{"formula": "K4MgO3", "sg": "Cc", "xc": "r2SCAN+rVV10", "magnetic moment [Bohr magnetons per atom]": 0.00}
{"formula": "Ca2Th2AsSe3", "sg": "I4/mmm", "xc": "r2SCAN+rVV10", "magnetic moment [Bohr magnetons per atom]": 0.00}